Computed values

According to r2SCAN on HSE06 geometries, Ge on Al's site next to Li on Al's site in wurtzite AlN in P63mc (charge +1, spin 1, about C1 symmetry, nucleus: Al with 4 N at 1.86 to 1.90 Å, 4.61 Å from the atom with the most spin) (remark: the ground state is unsure; the isotropic part lacks core polarization) has an isotropic hyperfine parameter a for ²⁷Al of -13.3 MHz and a ²⁷Al dipolar hyperfine coupling b (A$_∥$ = a$_{iso}$ + 2b) of 0.48 MHz.

According to r2SCAN+rVV10, the band of the Si-O stretch of OH bonded to Si (mixed with the bend of OH bonded to Si; motion of the slab's own bonds; 6 modes per cell) at the reacting site before the step O-H* + Mo(NtBu)2(NMe2)2 → O-Mo(NtBu)2(NMe2)* + HNMe2 on alpha-cristobalite SiO$_2$ (101) surface carrying 4.9 × 10¹⁴ single silanols/cm² (1.6 nm² surface cell) (remark: not checked against measurements) has an I$_{IR}$ per cell (E ⊥ surface) of 480 km/mol.

According to ωB97X-D3(BJ), the gas-phase reaction Mo(MeCp)(CO)(NO) + Si(OH)(OSiH3)3 → MoH(OSi(OSiH3)3)(MeCp)(CO)(NO) (second reactant: a molecular model of a lone silanol; surface modeled: silica) (remark: the path may end in a higher isomer of the product) has a Δ$_r$S(298 K, 1 bar) of -227.8 J/(mol K) and a ΔZPVE from reactants to products of 0.4 kJ/mol.

According to r2SCAN+rVV10, a C atom (bonded to 3 H and Pt; one of 3 alike) of intact adsorbed Pt(MeCp)Me3 on pristine cobalt (0001) substrate (surface coverage 1.19 nm⁻²) (remark: at best metastable, as a reacted form is lower) has a carbon–hydrogen bond length of 1.09 Å, a carbon–platinum bond length of 2.05 Å and a perpendicular height above the outermost heavy atom of the adsorbate-free substrate of 5.8 Å.

At the rev-vdW-DF2 level, Si$_3$H$_8$* dissociating into SiH$_3$SiH$_2$* and SiH$_3$* on Si-terminated RhSi (MnP type) (011) (indexed with b < a < c) precovered with 12.6 Si per square nanometre (supercell area of 1.58 nm²) (remark: not checked against measurements; the search may have missed a lower arrangement of the layer) shows a reaction energy with each species adsorbed separately of -0.99 eV.

According to r2SCAN, a Ga atom (neighbours O at 1.83, 1.85 and 1.86 Å; H at 1.59 Å; nearest metal Ga at 2.87 Å; 1.59 Å from the defect) at an O vacancy holding two H (charge +2; as one H on metal and a hydroxyl; the missing O was bonded to 2 Ga and 1 Zn; nearest metals Ga at 1.7 Å, Zn at 2.0 Å, Ga at 2.5 Å, Zn at 2.9 Å and Ga at 3.1 Å) in gallium zinc oxide (amorphous, 2 Ga per 1 Zn) (remark: not checked against measurements; a learned potential made the glass; includes a lasting rearrangement of the glass; without the cell's charged background, about 0.2 eV higher per unit of positive charge; with the core hole its sign may differ) has an initial-state Ga 1s core-level binding energy shift relative to the Ga average in the defect-free film of 0.10 eV and a ΔE$_B$(Ga 1s, initial state) with respect to the same site in the defect-free cell of 0.29 eV.

At the G0W0@ωB97X-D3(BJ)//ωB97X-D3(BJ) level, gaseous Fe(acac)3 (name: tris(acetylacetonato)iron) (remark: not checked against measurements) shows an ionisation energy of occupied level 31, counted from the highest, degenerate levels grouped of 15.4 eV, an ionisation energy of occupied level 32, counted from the highest, degenerate levels grouped of 15.9 eV, an ionisation energy of occupied level 33, counted from the highest, degenerate levels grouped of 15.9 eV, an ionisation energy of occupied level 34, counted from the highest, degenerate levels grouped of 16.0 eV, an ionisation energy of occupied level 35, counted from the highest, degenerate levels grouped of 16.2 eV and an ionisation energy of occupied level 36, counted from the highest, degenerate levels grouped of 16.7 eV.

At the LAK on r2SCAN geometries level, an O atom (of a hydroxyl; neighbours Zn at 2.02 Å (which has 5 O), In at 2.17 Å (6 O), Zn at 2.18 Å (5 O); H at 0.981 Å; 0.98 Å from the defect) at interstitial H (charge +1; as a hydroxyl; nearest metals Zn at 2.4 Å, Ga at 2.4 Å, In at 2.4 Å, Zn at 2.6 Å and In at 2.7 Å) in amorphous mixed oxide of indium, gallium and zinc in the atomic proportions 2:1:3 (remark: such values missed their lab check; a learned potential made the glass; includes a lasting rearrangement of the glass) shows a ¹⁷O quadrupole coupling constant (C_Q) of -5.12 MHz and a η$_Q$ of 0.62.

According to r2SCAN ΔSCF on r2SCAN+rVV10 geometries, a Si atom (bonded to 3 C and N) of intact adsorbed SiMe3(NMe2) on Si(111)-2×2 with adatoms plus rest atoms, clean (surface coverage 0.65 nm⁻²) (remark: its lab check passed, but had no case like this; the real surface's full reconstruction is left out) has a binding energy E$_b$ of the silicon 2p3/2 level with respect to the vacuum level of the surface without adsorbates (calibrated to one measured line) of 106.84 eV, a binding energy offset of the silicon 2p3/2 photoemission peak from the substrate's own peak of 2.77 eV, a Si 2p3/2 BE shift from the substrate line (initial-state part only) of 1.06 eV and a Si 2p3/2 final-state shift vs. the substrate line of 1.71 eV.

According to r2SCAN, an H interstitial near the interface of pseudomorphic In$_{0.5}$Ga$_{0.5}$P with GaAs(001) (distance 5.3 Å into In$_{0.5}$Ga$_{0.5}$P from interface 1, bonding: 1 P at q = +1, 1 Ga at q = -1) (remark: one site in one model; its depth differs with its charge; the same calculation in HSE06 missed its lab check) has an effective electron correlation energy, U_eff, of the defect in charge state 0 of -0.61 eV.

According to r2SCAN+rVV10, the reaction O-H* + Zr(MeCp)2Me(OMe) → O-Zr(MeCp)2(OMe)* + CH4 (first ligand exchange) on (0001) surface of α-Al$_2$O$_3$, hydroxylated with 15.3 bridging OH per nm² (cell area 1.37 nm²) has a computed thin-slab band gap with surface states for the starting surface of 4.96 eV and a computed energy gap of the reacted thin slab including surface states once any gaseous product has left of 3.26 eV.

At the level of a mean-field microkinetic model on rev-vdW-DF2 (worse than guessing on published processes), thermal atomic layer deposition of platinum on Pt(111) from platinum acetylacetonate (Pt(acac)2) and HCHO (doses: 10 Pa for 2 s then 100 Pa for 10 s, with 5 s purges, acac: acetylacetonate) (remark: this model missed its lab check; the model has no sink for the precursor's carbon, so any that stays limits growth; self-limited growth, with solid C favoured) shows a net Pt deposition per ALD cycle at 200 °C of 0.27 atoms/nm², a net Pt deposition per ALD cycle at 300 °C of 1.5 atoms/nm² and a net Pt deposition per ALD cycle at 400 °C of 0.75 atoms/nm².